compound & case & functional & remark & activation barrier (from the adsorbed state) [eV] & transition-state energy (relative to the separated reactants) [eV] & reverse barrier (from the adsorbed products) [eV] & overall barrier (largest rise from any state to a later one, desorption included) [eV] \\
\hline
α-cristobalite SiO$_2$(101) with 4.9 Q3 silanols (single Si-OH) per nm² & reaction O-SiH(NMe2)2* + H → O-SiH(NMe2)* + HNMe2 (ligand's removal by a hydrogen atom; following O-H* + SiH(NMe2)3 → O-SiH(NMe2)2* + HNMe2; the grafted Si is bonded to one O of the surface), periodic surface cell, 1.63 nm² & r2SCAN+rVV10 & not checked against measurements; the saddle covers only part of the step & 0.41 & 0.28 & 0.04 & 0.41 \\